Simulation summary

At the PBE level, NiGaZn2 (space group P4/mmm) (+0.5% biaxial strain in the (001) plane) shows a strain perpendicular to the (001) plane of -0.590 %.